SiO2 (amorphous, surface OH: 4.1 nm⁻²), band of the O-H stretch of hydrogen-bonded OH bonded to Si (one mode per cell) at the reacting site after the step O-H* + O-MoOCl3* → (O)2MoOCl2* + HCl (earlier: MoOCl4 binds at O-H and loses Cl as HCl), 1.5 nm² cell; r2SCAN+rVV10 (remark: such values missed their lab check in r2SCAN+rVV10; one small patch, and a learned potential made the glass; the product may have lower forms; rough for a hydrogen-bonded group); Morse-corrected vibrational frequency: 3309 cm⁻¹